Simulation summary

Within rev-vdW-DF2//r²SCAN+rVV10, the reaction O-Ni(iPr-amd)* + N2H4 → O-Ni(NHNH2)* + HiPr-amd (co-reactant's ligand exchange; following O-H* + Ni(iPr-amd)2 → O-Ni(iPr-amd)* + HiPr-amd; the grafted Ni is bonded to one O and one OH of the surface; iPr-amd = N,N'-diisopropylacetamidinato) on α-cristobalite SiO2(101) terminated by 4.9 non-geminal single silanol groups per nm² (1.63 nm² cell) (remark: r2SCAN+rVV10 missed its lab check on barriers; a higher saddle may lie on the way; a spin crossing wasn't calculated; the reference surface isn't in its lowest form; the reference surface relaxed to a lower form; the surface rearranged as it relaxed) is found to have a surface reaction barrier from the adsorbed reactant, E_act of 0.82 eV, an apparent barrier referenced to separated reactants of -0.97 eV and a backward barrier from the adsorbed products of 0.21 eV. A surface W atom (bonded to 10 W, and to Cl of the adsorbate; level with the adsorbate-free surface's top heavy atom; one of 4 alike) beside the adsorbed product of the step WCl4* → WCl3* + Cl* (earlier: WCl5 dissociates at its bond to Cl) on uncovered (110) face of tungsten (coverage 0.88 per nm²) was studied in r²SCAN+rVV10 (remark: the product may have lower forms), where its minimum W–W bond length equals 2.66 Å, its maximum bond distance r_max(W–W) equals 3.18 Å and its W(surface)-Cl(adsorbate) bond distance equals 2.59 Å. Co(CO)3(NO) adsorbed on (110)-oriented, Al/Co-terminated CoAl after prior adsorption of 3.3 C2H5 per nm² (0.91 nm² cell) was studied in RPBE//rev-vdW-DF2 (remark: the same calculation in rev-vdW-DF2 missed its lab check on clean surfaces), where its adsorption energy ΔE_ads (exothermic negative) equals -1.03 eV. Within a mean-field microkinetic model on r²SCAN+rVV10//rev-vdW-DF2 (worse than guessing on published processes), the thermal AB cycle for Ir ALD on Ir(100) (A: (MeCp)Ir(chd), B: H2O) (doses: 10 Pa for 2 s then 100 Pa for 10 s, with 5 s purges, chd: 1,3-cyclohexadiene) (remark: this model missed its lab check; the precursor already loosens a ligand as it lands; the model has no sink for the precursor's carbon, so any that stays limits growth; no growth of Ir, with solid C favoured; that may be false, as this functional puts deposition too far uphill; not yet steady) is found to have a net growth per cycle (GPC) of Ir at 200 °C of 0.00 atoms/nm².